According to PET-MAD, on structures that it relaxed and DFT didn't, the (10-10) surface plane of 2H-BaNiO3 (P6_3/mmc) (remark: on (10−10), with the saddle 0.23 eV below the gas) has a MLIP activation barrier Ea for H2O dissociation from the gas phase at MLIP-optimized geometries of 0.00 eV.
At the PET-MAD, on structures that it relaxed and DFT didn't level, the (100) surface of Ti3V3Ge5 (C2/m) (remark: on (100), with the saddle 0.34 eV below the gas) shows a MLIP activation barrier Ea for H2O dissociation from the gas phase at MLIP-optimized geometries of 0.00 eV.
At the PET-MAD, on structures that it relaxed and DFT didn't level, the (110) surface of AlIr2O6 (P42/mnm) (remark: on (110)) shows a MLIP activation barrier Ea for H2O dissociation from the gas phase at MLIP-optimized geometries of 0.00 eV.
According to PET-MAD, on structures that it relaxed and DFT didn't, the (10-12) surface plane of C3Ta2Zr (P-3m1) (remark: on (10−12), with the saddle 0.41 eV below the gas) has a MLIP activation barrier Ea for H2O dissociation from the gas phase at MLIP-optimized geometries of 0.00 eV.
At the PET-MAD, on structures that it relaxed and DFT didn't level, the (001) surface of WGe2 (I4/mmm) (remark: on (001), next to Ge) shows a MLIP activation barrier Ea for H2O dissociation from the gas phase at MLIP-optimized geometries of 0.63 eV, a dissociation barrier of adsorbed H2O (MLIP, on MLIP-relaxed structures) of 0.78 eV, a transition-state energy for H2O dissociation (MLIP energies and geometries) of 0.63 eV and a H2O dissociation final-state energy EFS (adjacent fragments, ML potential energies and geometries) of -0.16 eV.
At the PET-MAD, on structures that it relaxed and DFT didn't level, the (112) surface plane of Cu3Rh (I4/mmm) (remark: on (112), O next to Cu, H to Rh) shows a MLIP activation barrier Ea for H2O dissociation from the gas phase at MLIP-optimized geometries of 0.44 eV, a dissociation barrier of adsorbed H2O (MLIP, on MLIP-relaxed structures) of 0.84 eV and a transition-state energy for H2O dissociation (MLIP energies and geometries) of 0.44 eV.
According to PET-MAD, on structures that it relaxed and DFT didn't, the (010) surface of BaPd5Sn3 (Cmcm) (remark: on (010), O next to Ba, H to Ba and Sn) has a MLIP activation barrier Ea for H2O dissociation from the gas phase at MLIP-optimized geometries of 0.02 eV, a dissociation barrier of adsorbed H2O (MLIP, on MLIP-relaxed structures) of 0.68 eV and a transition-state energy for H2O dissociation (MLIP energies and geometries) of 0.02 eV.
At the PET-MAD, on structures that it relaxed and DFT didn't level, the (101) surface plane of RuSiTm (Pnma) (remark: on (101), with the saddle 0.94 eV below the gas) shows a MLIP activation barrier Ea for H2O dissociation from the gas phase at MLIP-optimized geometries of 0.00 eV.